Calculations on a 2D sheet of CuCl₂ (copper(II) chloride) (-1.2% in-plane uniaxial strain perpendicular to the shortest lattice vector) with HSE03 (remark: doubtful: this k-mesh is coarse for a metal) yield an ionization energy of 7.8 eV.
Calculations on Nb3Hf2Ta3C8 (P2/m) with MACE-MPA-0 (machine-learned potential) yield a bulk modulus of 336 GPa.
Calculations on Sn₂Cd₂S₃Se (P4/mmm) with MACE-MPA-0 (machine-learned potential) (remark: without LO-TO splitting) yield a highest zone-center phonon of 172 cm⁻¹.
Calculations on HfSnO₄ (Pmn2₁) (+3% [001] uniaxial strain, lateral dimensions fixed) with r²SCAN yield a mean distance to the nearest neighbour of 2.086 Å, a shortest distance from O to its first shell of neighbours of 2.084 Å and a longest distance from O to its first shell of neighbours of 2.116 Å.
With r²SCAN, we obtain for Ba₂LaTaO₆ (P2₁/c) a volume of 16 Å³ per atom.
With r²SCAN, we obtain for Ti₂W₇ (P-3m1) (under uniaxial strain of +1.2% in the [1-100] direction) a lattice constant a of 4.520 Å, a lattice constant c of 8.174 Å, a density of 16.02 g/cm³, a mean distance to the nearest neighbour of 2.691 Å, a shortest distance from Ti to its first shell of neighbours of 2.724 Å and a longest distance from Ti to its first shell of neighbours of 3.177 Å.
Calculations on PdNi₂ (P-3m1) (+1.5% biaxial strain in (0001), no Poisson relaxation) with rSCAN (remark: doubtful: the run may have ended in a false, metastable or unconverged electronic or spin state) yield a density of states within about 0.2 eV of the Fermi level of 1.032 states/eV per atom, a mean Fermi velocity of 3.040 10⁵ m/s and a largest spin moment on one atom of 0.001 μB.
With PET-OMat-S+D3(BJ) (machine-learned potential), we obtain for In₂Ga₂AlSb₅ (C222₁) a longitudinal speed of sound in a polycrystal of 3.808 km/s, a transverse speed of sound in a polycrystal of 2.085 km/s and an elastic Debye temperature of 219.8 K.
Calculations on SnTa2S2Se4 (P3m1) with TM yield a density of states within about 0.2 eV of the Fermi level of 0.541 states/eV per atom.
With HSE12s, we obtain for KHgBr3 (Pm-3m) a volume of 34 Å³ per atom.
Calculations on Sn₂Cr₃Se₈ (C2/m) with PBEsol+DMFT yield a largest lasting moment of a d shell in the paramagnet of 3.281 μB and a largest instantaneous moment of a d shell of 3.506 μB.
With rVV10, we obtain for Mn2FePt9 (P-3m1) (remark: doubtful: it includes the strain energy of another functional's geometry) a formation energy of -0.2 eV per atom.